First-principles data

## Sn2TiWS8 (C2/m, No. 12), neutral S_Sn center, 24-atom cell, from the pure elements
GGA-PBEsol results
remark: doubtful: the cell's symmetry or starting geometry may have kept it from a lower structure
E_f: 1.96 eV

## PtBa6S5 (C2/m, No. 12), neutral Ba_i center, 36-atom cell, from the pure elements
LDA results
remark: doubtful: it includes the strain energy of another functional's geometry
E_f: 2.08 eV